Computed values

Calculations on InGa2As3 (Imm2) (at 0.5 gigapascals) with DFT (r2SCAN) yield a volume of 24.4 Å³ per atom. Calculations on Li2PdH4 (I4/mmm) (biaxially strained by -3% in the (001) plane) with DFT-PBEsol yield a volume of 8.7 Å³ per atom. Calculations on iron palladium (FePd) (Pm-3m) (at 4.5 gigapascals) with DFT (r2SCAN) (remark: not the ground state) yield a volume of 13.7 Å³ per atom. Calculations on TiMnCo (Imma) with DFT-PBEsol yield a volume of 12.0 Å³ per atom. With optB88-vdW, we obtain for Ga5AlAs5Sb (P3m1) a volume of 25.1 Å³ per atom. Calculations on MgSnZn2O4 (P3m1) with DFT-PBEsol yield a volume of 13.3 Å³ per atom. With rev-vdW-DF2, we obtain for ordered Sn0.25Ge0.75Se (Cm) a volume of 25.2 Å³ per atom. Calculations on BaCd2S3 (Cmmm) (at 4 gigapascals) with DFT-PBEsol yield a volume of 24.6 Å³ per atom. Calculations on Cu8SbAs3 (Amm2) (+1% biaxial strain in the (010) plane) with DFT-PBE yield a volume of 15.2 Å³ per atom. Calculations on SnSrHf2O6 (P4/mmm) with DFT (r2SCAN) yield a volume of 13.8 Å³ per atom. Calculations on ordered Mg0.6Zn0.4O (I4/mmm) with DFT-PBE yield a volume of 9.9 Å³ per atom. With DFT-PBE, we obtain for InGa3P3Sb (Pmm2) (+1.2% uniaxial strain along [100]) a volume of 24.3 Å³ per atom.